Calculated properties

Compound & Space group & Method & Result \\
\hline
K$_{2}$NaAuO$_{2}$ & #72 & r²SCAN+rVV10 & mass per unit volume 5.12 g/cm^3; formation energy ΔE$_{cp}$ relative to the most competing phases 67 meV per atom; cohesive energy 3.21 eV atom⁻¹ \\
LiI3 & P42/mcm & r²SCAN+D4 & V/N 47 Å³/atom \\